SiH₃N(CH₃)₂* on Ni/Si-terminated NiSi(111) precovered with 8.6 CO/nm², lateral cell area: 1.16 nm²; optB88-vdW//rev-vdW-DF2 (remark: the same calculation in rev-vdW-DF2 missed its lab check on clean surfaces; the surface itself rearranges); adsorption energy, with more negative values meaning stronger binding -0.64 eV
MoCl5 adsorbed on chlorinated rutile TiO2(110), with 2.6 terminal Cl and 2.6 bridging Cl per nm², coverage 0.87 per nm², intact; r²SCAN+rVV10 (remark: not checked against measurements; depends on the slab's thickness); Ead (negative values indicate attraction to the surface) -1.09 eV
adsorbed SiBr₂ on the Mo–Si-terminated t-MoSi₂(110) surface (t = tetragonal); rev-vdW-DF2 (remark: this method missed its lab check; some starts fell apart, so it may be short-lived); adsorption energy, with more negative values meaning stronger binding -3.06 eV; formation energy (gas-phase references: HBr, SiH₄, H₂) -3.28 eV
SiH₂Cl₂/CoSi₂(111) (Si-terminated) with 3.4 EtCp/nm² preadsorbed, lateral cell area: 1.49 nm²; RPBE//rev-vdW-DF2 (remark: the same calculation in rev-vdW-DF2 missed its lab check on clean surfaces; the layer has a lower arrangement that the search missed); adsorption energy, with more negative values meaning stronger binding 0.25 eV
ZrCp(NMe2)3 adsorbed on Si0.5Ge0.5(100), with OH on each dimer's Si and H on its Ge, on alternate sides of the row, coverage 0.82 per nm², intact; ωB97M-V//r²SCAN+rVV10 (remark: not checked against measurements; one random arrangement of the alloy; at best metastable, as a reacted form is lower in r2SCAN+rVV10); Ead (negative values indicate attraction to the surface) -1.26 eV
CHF₃ on clean monoclinic HfO₂(001), not dissociated, surface concentration 0.95E14 cm-2; RPBE-D3//r²SCAN+rVV10 (remark: not checked against measurements; the surface is metastable, as it has a lower form; a bond of the surface opens); Ead (negative values indicate attraction to the surface) -0.12 eV
AlH3(N(CH3)3) adsorbed on Al-terminated θ-CuAl2(001) precovered with 2.2 hfac per nm², 1.83 nm² cell, hfac: hexafluoroacetylacetonate; rev-vdW-DF2 (remark: this method missed its lab check on clean surfaces; the surface itself rearranges; the layer rearranges into a lower form than its reference; the layer has a lower arrangement that the search missed; the search may have missed a lower arrangement of the layer); adsorption energy, with more negative values meaning stronger binding -2.02 eV
AlMe2(OiPr) adsorbed on Si(111), with one CH3 on each top Si atom, not dissociated, surface concentration 0.87E14 cm-2; r²SCAN+rVV10 (remark: not checked against measurements; counts from the monomer, though the vapour can be largely dimers); Ead (negative values indicate attraction to the surface) -0.53 eV
NH₂ on GaN(0001) with one in four top Ga atoms left bare and the other three H-capped, not dissociated, surface concentration 0.95E14 cm-2; ωB97M-V//r²SCAN+rVV10 (remark: not checked against measurements; the slab has an unscreened polarization field; at best metastable, as a reacted form is lower in r2SCAN+rVV10); Ead (negative values indicate attraction to the surface) -1.66 eV
RuCp2 adsorbed on hydroxylated monoclinic ZrO2(001), with 7.5 bridging OH per nm², not dissociated, surface concentration 0.93E14 cm-2; HSE06-D3//r²SCAN+rVV10 (remark: not checked against measurements); Ead (negative values indicate attraction to the surface) -0.87 eV
I adatom on Si-terminated IrSi(011) (b < a < c setting) with 4.4 PF₃ nm⁻² preadsorbed, lateral cell area: 1.57 nm²; rev-vdW-DF2 (remark: this method missed its lab check on clean surfaces); adsorption energy, with more negative values meaning stronger binding -2.14 eV; weakening of adsorption relative to the clean surface (positive if weaker) 0.41 eV
WO₂Cl₂* on Si-terminated tetragonal WSi₂(112) with I* preadsorbed at 5.6 nm⁻², lateral cell area: 1.24 nm²; rev-vdW-DF2 (remark: this method missed its lab check on clean surfaces; the surface itself rearranges; the layer rearranges into a lower form than its reference; an adsorbed state may be short-lived; may include a further rebuilding of the surface); adsorption energy, with more negative values meaning stronger binding -1.25 eV